First-principles data

Task: estimate the r²SCAN+rVV10 result for a surface Mo atom (bonded to H, O and 10 Mo, and to S of the adsorbate; 1.1 Å below the adsorbate-free surface's top heavy atom) beside reacted EtSH (split into C2H5S (on Mo) and H (on Mo)) on Mo(110) slab with a p(2×1) array of O adatoms in threefold-coordinated hollows (½ monolayer) (surface coverage 0.89 nm⁻²) (remark: other products may be lower).
Answer: molybdenum–hydrogen bond length 1.85 angstrom, molybdenum–oxygen bond length 2.12 angstrom, minimum bond distance r_min(Mo–Mo) 2.65 angstrom, longest Mo–Mo bond 3.25 angstrom and length of the Mo-S bond to the adsorbed species 2.46 angstrom